At the HSE06 (relaxed in HSE06) level, interstitial H in non-crystalline Ga-Zn oxide of metal ratio Ga:Zn = 1:1 (remark: a learned potential made the glass; probably too shallow; leaves out levels buried in the valence band) shows a standard deviation among sites of the filled Kohn-Sham level of hydrogen, charge state -1 of 0.23 eV.